First-principles data

* HfZrO4 (space group Pc), W on Hf's site next to a vacancy of O, an ordered alloy, in its lowest form at each charge: DD-r2SCAN (remark: not checked against measurements) transition level above valence band (+4/+3) 3.24 eV, pressure coefficient of the transition level's height above the valence band (+4/+3) -15 meV/GPa, pressure coefficient of the transition level's depth below the conduction band (+4/+3) 28 meV/GPa